When CaB2O4 (calcium metaborate) in Pbcn, #60 (element: Ca) is calculated with a learned potential, harmonic, on a structure that the potential relaxed and DFT didn't, the lowest Γ-point optical phonon frequency from a machine-learned potential (negative if imaginary) is 77 1/cm, the ω_max(Γ) (MLIP, no LO-TO splitting) is 1630 1/cm, the lowest cell-doubling zone-boundary phonon frequency (MLIP, imaginary modes shown as negative) is 46 1/cm, the largest imaginary phonon frequency from a machine-learning potential (given as negative, 0 if none) is 0 1/cm, the MLIP maximum phonon frequency is 1643 1/cm and the ⟨ωph⟩ (ML potential) is 599 1/cm.

We ran the Wannier-Mott model (on r²SCAN's masses and permittivity) on LiAl7Si2N10 in P21 (remark: by the Wannier-Mott model) and found that its calculated Eb of the optical-gap exciton is 0.24 eV.

When Pd2TeI2 in Cccm, #66 is calculated with HSE06, the calculated lowest direct bandgap is 0.71 eV.

When KBaInBr4 in I2_12_12_1, #24 is calculated with r²SCAN+rVV10, the mean refractive index change per unit pressure is 31.47 10⁻³ per GPa, the max. stress optical coefficient (SOC) is 18 per TPa, the max. AOFM for longitudinal acoustic waves is 36.64 10⁻¹⁵ s³/kg and the Brillouin figure (n⁷p²/ρv)_max is 530.1 10⁻⁹ m² s/kg.

When RbVB2O6 in P21/c is calculated with r2SCAN, the formation energy per atom is -2.51 eV atom⁻¹.

We ran r²SCAN with independent particles and HSE06's gap, where absorption reaches 1 per μm on Sn3O2F2 in P-42_1c, #114 (remark: by direct transitions alone, 0.27 eV above the indirect gap) and found that its photon energy at which the absorption coefficient reaches 1 μm⁻¹ is 3.91 eV.

We ran r2SCAN on CaLaOsAl in R3m, #160 and found that its density is 5.51 g/cm^3, its E_coh is 4.64 eV atom⁻¹ and its DOS at EF is 0.478 per eV per atom.

We ran r²SCAN+rVV10 on TlYSe2 in R-3m and found that its volume per atom is 28.6 Å³ per atom.

We ran r2SCAN on Lu5Y2Pd4Ag2 in I4/mmm, #139 (remark: the magnetic order is undecided) and found that its maximum local magnetic moment is 0.22 μB, its net magnetization is 0.04 T, its spin polarization ratio at the Fermi energy (absolute value) is 0.0 % and its energy gain of the FM state over the most stable alternative spin configuration is -2 meV per magnetic atom.

When Nb2O5 (phase not stated) is measured, the band gap is 3.4 eV (approximate). When Nb2O5 in P41212 is calculated with HSE06, the calculated Eg is 3.63 eV.

When YGa2 in P6/mmm, #191 is calculated with phonons alone in r²SCAN, at 300 K, the mean free path of conduction electrons at 300 K with the r2SCAN meta-GGA is 6.1 nm.

We ran r2SCAN on BaMgH4 in Cmcm, #63 and found that its formation energy per atom is -0.50 eV atom⁻¹.